First-principles data

DFT-HSE06 run on SrIn5 (P6/mmm, hexagonal) finished: mean density of states in a window of roughly ±0.2 eV centred on EF = 0.481 states/eV per atom
DFT-r2SCAN run on TaAgPtZn (I-4m2) finished: mean density of states in a window of roughly ±0.2 eV centred on EF = 0.277 states/eV per atom, mean Fermi speed = 2.989 10⁵ m/s
v2-sregTM run on YRhIn2 (Cmcm, orthorhombic), -0.8% (100) biaxial strain finished: mean density of states in a window of roughly ±0.2 eV centred on EF = 0.536 states/eV per atom
SCAN run on Ta2Nb2VN5 (P-6m2) finished: mean density of states in a window of roughly ±0.2 eV centred on EF = 0.072 states/eV per atom
DFT-r2SCAN run on HfRh4Zn2Ga (P4/mmm) finished: mean density of states in a window of roughly ±0.2 eV centred on EF = 0.193 states/eV per atom
DFT-r2SCAN run on Nb2WCN2 (Amm2, orthorhombic), under +3% shear between [010] and [001] finished: mean density of states in a window of roughly ±0.2 eV centred on EF = 0.149 states/eV per atom, strain energy = 6.085 meV/atom, shear stress τ = 6.090 GPa
TM run on LiZrSe2 (P-3m1), +1.5% uniaxial strain along [0001], other dimensions held finished: mean density of states in a window of roughly ±0.2 eV centred on EF = 0.397 states/eV per atom, mean Fermi speed = 5.255 10⁵ m/s, strain energy = 1.226 meV/atom, applied uniaxial stress (σ > 0 for tension) = 1.461 GPa
DFT (LDA) run on TiAu2 (I4/mmm, tetragonal) finished: mean density of states in a window of roughly ±0.2 eV centred on EF = 0.702 states/eV per atom, mean Fermi speed = 1.618 10⁵ m/s, largest atomic spin magnetic moment = 0.000 μ_B
DFT-r2SCAN run on CaCdSi (P6_3/mmc, hexagonal) finished: mean density of states in a window of roughly ±0.2 eV centred on EF = 0.117 states/eV per atom
DFT (LDA) run on TiZnGa (P-6m2, hexagonal) finished: mean density of states in a window of roughly ±0.2 eV centred on EF = 0.417 states/eV per atom, mean Fermi speed = 3.581 10⁵ m/s
DFT-r2SCAN run on VNi (P2_1/m, monoclinic), ε = +1.6% along [010], all other strain components zero finished: mean density of states in a window of roughly ±0.2 eV centred on EF = 1.189 states/eV per atom, mean Fermi speed = 2.536 10⁵ m/s, strain energy = 3.606 meV/atom, applied uniaxial stress (σ > 0 for tension) = 5.974 GPa
DFT-r2SCAN run on Cu2GeS3 (Imm2, orthorhombic), under uniaxial strain of -1.5% in the [010] direction finished: mean density of states in a window of roughly ±0.2 eV centred on EF = 0.067 states/eV per atom, strain energy = 1.468 meV/atom, applied uniaxial stress (σ > 0 for tension) = -1.701 GPa
DFT (LDA) run on CaPdZnGe (R3m, rhombohedral) finished: mean density of states in a window of roughly ±0.2 eV centred on EF = 0.409 states/eV per atom, mean Fermi speed = 5.888 10⁵ m/s
DFT-r2SCAN run on AgLuZn (P-62m) (remark: doubtful) finished: mean density of states in a window of roughly ±0.2 eV centred on EF = 0.553 states/eV per atom
r2SCAN+SOC run on LaSc2NO2 (P-3m1, trigonal) finished: mean density of states in a window of roughly ±0.2 eV centred on EF = 0.184 states/eV per atom
DFT-PBEsol run on ScZrGe2As2 (P4mm, tetragonal) finished: mean density of states in a window of roughly ±0.2 eV centred on EF = 0.504 states/eV per atom